Computed values

Compound; System; Method; Remark; Stable charge across the gap of amorphous InGaZn4O7 [e]
substitutional Si on an Al site near the amorphous Al2O3/amorphous InGaZn4O7 interface; 5.2 Å into the amorphous Al2O3 from interface 1, at a site bonded to 4 O; HISS; "one site in one model; shallow levels aren't counted"; 1